First-principles data

the reaction InO(OH)(g) + e⁻ → InO⁻(g) + OH(g) was studied in CCSD(T)//ωB97X-D3(BJ) (remark: not checked against measurements), where its thermochemical onset at 0 K equals 0.73 eV.
Within r2SCAN-D4//ωB97X-D3(BJ), the gas-phase reaction e + RuH$_2$(PF$_3$)$_3$ → RuH$_2$(PF$_3$)$_2$⁺ + PF$_3$⁻ + e (ion-pair formation, rearranged cation) (remark: not checked against measurements) is found to have a thermochemical onset at 0 K of 10.38 eV.
Within B2GP-PLYP-D3(BJ)//ωB97X-D3(BJ), the gas-phase dissociative ionization e⁻ + MoO(NMe2)2 → Mo(NMe2)2 + O⁺ + 2 e⁻ (remark: not checked against measurements) is found to have a thermochemical onset at 0 K of 20.73 eV.
the gas-phase dissociative electron attachment e⁻ + Fe(CO)3(NMe3) → Fe(CO)3⁻ + NMe3 was studied in PBE0-D3(BJ)//ωB97X-D3(BJ) (remark: not checked against measurements; a ground state's spin is unsure), where its thermochemical onset at 0 K equals -0.21 eV.
Within CCSD(T)//ωB97X-D3(BJ), the gas-phase dissociative electron attachment e⁻ + CF2ClBr → CF2Br + Cl⁻ (remark: not checked against measurements) is found to have a thermochemical onset at 0 K of -0.11 eV.
the negative-ion formation pathway Ga(O$_2$CH) + e⁻ → O$_2$CH⁻ + Ga in the gas phase was studied in r2SCAN-D4//ωB97X-D3(BJ) (remark: not checked against measurements), where its thermochemical onset at 0 K equals 1.33 eV.
the gas-phase ion-pair formation e⁻ + HfH(NMe2) → HfH⁺ + NMe2⁻ + e⁻ was studied in ωB97M-V//ωB97X-D3(BJ) (remark: not checked against measurements; the spin-orbit correction may lower a closed shell slightly too much; spin-contaminated), where its thermochemical onset at 0 K equals 10.32 eV.
Within ωB97M-V//ωB97X-D3(BJ), the gas-phase dissociative ionization e⁻ + Ge(NH2)3 → Ge(NH2)2 + NH2⁺ + 2 e⁻ (remark: not checked against measurements) is found to have a thermochemical onset at 0 K of 12.50 eV.
the reaction Ni(PF$_3$)$_3$(g) + e⁻ → Ni(PF$_3$)$_2$⁻(g) + PF$_3$(g) was studied in ωB97M-V//ωB97X-D3(BJ) (remark: not checked against measurements; the double hybrid and the other functionals disagree), where its thermochemical onset at 0 K equals 0.62 eV.
Within ωB97M-V//ωB97X-D3(BJ), the EI fragmentation CF3OCHF2 + e⁻ → [CHF2]⁺ + CF3O + 2e⁻ (gas phase) (parent molecule: difluoromethyl trifluoromethyl ether) is found to have a thermochemical onset at 0 K of 13.10 eV.
Within ωB97M-V//ωB97X-D3(BJ), the gas-phase dissociative ionization e⁻ + NEtMe2 → (CH3)2NCHCH3 + H⁺ + 2 e⁻ (parent molecule: ethyldimethylamine) is found to have a thermochemical onset at 0 K of 17.29 eV.
Within ωB97M-V//ωB97X-D3(BJ), the gas-phase dissociative ionization e⁻ + CuCl(NMe3) → CuCl⁺ + NMe3 + 2 e⁻ (remark: not checked against measurements) is found to have a thermochemical onset at 0 K of 11.87 eV.
the gas-phase dissociative ionization e⁻ + Zr(OiPr) → Zr⁺ + OiPr + 2 e⁻ was studied in CCSD(T)//ωB97X-D3(BJ) (remark: not checked against measurements; an atom's spin-orbit lowering may be too small), where its thermochemical onset at 0 K equals 11.69 eV.
Within PBE0-D3(BJ)//ωB97X-D3(BJ), electron-impact cracking of P(NCO)$_3$ gas to P(NCO)$_2$⁺ + NCO + 2e⁻ (remark: not checked against measurements) is found to have a thermochemical onset at 0 K of 11.47 eV.
the gas-phase dissociative electron attachment e⁻ + SiMe2(NEt2) → SiMe2 + NEt2⁻ was studied in PBE0-D3(BJ)//ωB97X-D3(BJ) (remark: not checked against measurements), where its thermochemical onset at 0 K equals 2.35 eV.
Within r2SCAN-D4//ωB97X-D3(BJ), the gas-phase negative-ion formation process OsI + e⁻ → I⁻ + Os (remark: not checked against measurements; includes a large, rough spin-orbit shift; an electronic state is unsure) is found to have a thermochemical onset at 0 K of -0.22 eV.
the gas-phase dissociative electron attachment e⁻ + HfCl3(NHtBu) → HfCl2(NHtBu) + Cl⁻ was studied in PBE0-D3(BJ)//ωB97X-D3(BJ) (remark: not checked against measurements), where its thermochemical onset at 0 K equals 1.75 eV.
Within CCSD(T)//ωB97X-D3(BJ), the reaction RhH(PF$_3$)(g) + e⁻ → RhH⁻(g) + PF$_3$(g) (remark: not checked against measurements; spin-contaminated) is found to have a thermochemical onset at 0 K of 1.30 eV.
Within ωB97M-V//ωB97X-D3(BJ), the gas-phase dissociative electron attachment e⁻ + RhCp(CO)(PF3) → RhCp(CO)⁻ + PF3 (remark: not checked against measurements) is found to have a thermochemical onset at 0 K of 0.83 eV.
Within ωB97M-V//ωB97X-D3(BJ), the gas-phase electron-impact dissociative ionization e + TeHBr → TeH⁺ + Br + 2e (remark: not checked against measurements) is found to have a thermochemical onset at 0 K of 11.00 eV.
F⁻ production by DEA to gas-phase CoH$_2$F with CoH$_2$ as the neutral fragment was studied in CCSD(T)//ωB97X-D3(BJ) (remark: not checked against measurements; some of this molecule's thresholds have a large triples correction; a ground state's spin is unsure; a species has a lower, rearranged form), where its thermochemical onset at 0 K equals 0.25 eV.
Within PBE0-D3(BJ)//ωB97X-D3(BJ), Cl⁻ production by DEA to gas-phase AuCl$_2$ with AuCl as the neutral fragment (remark: not checked against measurements) is found to have a thermochemical onset at 0 K of -0.87 eV.
Within r2SCAN-D4//ωB97X-D3(BJ), the gas-phase dissociative electron attachment e⁻ + SnMeF3 → SnF3 + CH3⁻ (remark: not checked against measurements) is found to have a thermochemical onset at 0 K of 2.88 eV.
the gas-phase dissociative electron attachment e⁻ + TiEt → Ti + C2H5⁻ was studied in ωB97M-V//ωB97X-D3(BJ) (remark: not checked against measurements; a ground state's spin is unsure), where its thermochemical onset at 0 K equals 2.06 eV.